DFT results

formula  space group  functional  result
Sc2TiCo2  Immm  DFT (r2SCAN)  largest spin moment within a sphere 0.25 μB
Np₃As₄ (neptunium arsenide)  I4̄3d, #220  DFT (r2SCAN)  electrons per atom (filled shells, Np 6d) 2.4; electrons per atom (filled shells, Np 5f) 4.0; band centre from the Fermi level (filled shells, Np 5f) -0.86 eV; electrons per atom (filled shells, As 4s) 1.5; band centre from the Fermi level (filled shells, As 4s) -10.23 eV; electrons per atom (filled shells, As 4p) 3.4
ordered Hf₀.₅Ti₀.₅P  P3̄m1, #164  DFT (r2SCAN)  plasma frequency 2.91 eV; rms Fermi velocity 4.10 ×10⁵ m/s; resistivity times mean free path 25.7 ×10⁻¹⁶ Ω m²; lowest plasma frequency 2.09 eV; highest plasma frequency 3.24 eV; resistivity times mean free path along best axis 21.4 ×10⁻¹⁶ Ω m²
Cu₅Au₂Ge (copper gold germanide)  I4/mmm, #139  DFT (r2SCAN)  states at Fermi level with spin-orbit coupling 0.29 per eV per atom
Y3Au2Zn9  Immm  DFT (r2SCAN)  shear modulus 42.8 GPa; Young's modulus 111 GPa; Poisson ratio 0.30; density 8.33 g/cm³; hydrostatic bulk modulus 93.7 GPa; universal anisotropy index 0.41
HfFeIr  Imma  DFT (r2SCAN)  mean interband ε2 from 800 to 2500 nm 33
YPt₂Ge (yttrium platinum germanide)  Pnma, #62  DFT (r2SCAN)  colour CIELAB (L*) 78; colour CIELAB (a*) 0.00; colour CIELAB (b*) 3; colour CIELAB (C*) 3
ScTiFe₄ intermetallic  F4̄3m, #216  DFT (r2SCAN)  reflectance (450 nm) 53 %; reflectance (550 nm) 60 %; reflectance (633 nm) 64 %; reflectance (650 nm) 63 %
C₁₃H₁₉NO₄  P2₁, #4  r²SCAN+rVV10  electron density of states mass 11 m_e; effective density of conduction states at 300 K 9.7e+20 per cm³; distance to the next conduction band 0.00 eV; hole density of states mass 24 m_e; effective density of valence states at 300 K 2.9e+21 per cm³; distance to the next valence band 0.00 eV
La₁₀Au₃As₈O₁₀  I4/m, #87  DFT (r2SCAN)  mean Bader charge (La) 2.01 e; mean Bader charge (Au) -0.49 e; mean Bader charge (As) -0.62 e; mean Bader charge (O) -1.37 e
MgGa₅O₈ (magnesium gallium oxide)  F4̄3m, #216  DFT (r2SCAN)  states at the Fermi level per eV per atom of its element (Ga 4s) 0.095; states at the Fermi level per eV per atom of its element (Ga 4p) 0.040; states at the Fermi level per eV per atom of its element (O 2p) 0.041
BaBiTe2F  P4/nmm  r²SCAN+rVV10  electrons per atom (filled shells, Ba 5p) 6.0; band centre from the valence band top (filled shells, Ba 5p) -12.19 eV; electrons per atom (filled shells, Bi 6s) 1.9; band centre from the valence band top (filled shells, Bi 6s) -10.74 eV; electrons per atom (filled shells, Bi 6p) 2.5; band centre from the valence band top (filled shells, Bi 6p) -3.18 eV